Calculated properties

optB88-vdW//rev-vdW-DF2 gives the reaction Mo(NH)Cl4* → MoNCl4* + H* on Mo/N-terminated β-Mo2N(001) (remark: the same calculation in rev-vdW-DF2 missed its lab check; only an estimate, as no saddle converged; further bonds break past the saddle) an activation barrier from the adsorbed reactant of 1.65 eV.
HSE06 predicts that F interstitial in 1:2:1 (In:Ga:Zn) amorphous In-Ga-Zn oxide (at a site where it rests at charge -1 as a fluoride ion, with F bonded to Ga at 2.11 Å, Zn at 2.12 Å, Ga at 2.34 Å, In at 2.49 Å, Fermi level at the conduction band minimum, against ½F2) (remark: a learned potential made the glass; not checked against measurements; one site in one model) has a formation energy (charge -1) of -2.97 eV.
r2SCAN ΔSCF on r2SCAN+rVV10 geometries predicts that a C atom (in C10H14IrO4; bonded to H and 2 C; one of 2 alike) of the adsorbed product of the step N-H* + Ir(acac)3 → N-Ir(acac)2* + Hacac on β-Si₃N₄(0001) termination carrying 6.0 NH₂ + 6.0 NH per nm² (adsorbed at a surface density of 0.67 × 10¹⁴ per cm²) (remark: not checked against measurements; the product may have lower forms) has an initial-state part of the C 1s shift (relative to C bonded to H and 2 C in gaseous Ir(acac)3) of 0.08 eV.
RPBE gives Mo on Ru's site in hcp Ru (P63/mmc) (remark: the same calculation in PBEsol missed its lab check) a relaxation volume of 1.9 Å³, a slope of the formation energy with tensile biaxial strain in the (001) plane of -45 meV/% and a slope of the formation energy with tensile strain under uniaxial stress along [100] of -17 meV/%.